First-principles data

With PBEsol, we obtain for As₂Ga₃In₃P₂Sb₂ (C2, No. 5) an enthalpy of formation of -0.17 eV/atom.
With HSE06, we obtain for a two-dimensional structure of SiSnTe₃ (P3̄1m, No. 162) (layer count 2) a workfunction of 4.99 eV.
Calculations on C₄Hf₂TaV(112̄0) surface (R3̄m, No. 166) (thickness t = 7.9 Å) with HLE17 yield a calculated energy gap of 0.00 eV.
With AM05, we obtain for the Li_Mg defect in Au₄LaMgZn₂ (R3̄m, No. 166) (1 of 4 replaced) an average DOS within approximately ±0.4 eV of the Fermi level of 0.422 states/eV per atom.